Computed values

r²SCAN predicts that vysotskite (PdS) has an energy of cohesion of 3.98 eV/atom. Measurements on PdS (P42/m) find a cohesive energy of 724 kJ/mol, or 3.75 eV per atom (heats of formation).
r²SCAN gives NbCo3 [P63mc] an energy of cohesion of 5.16 eV/atom.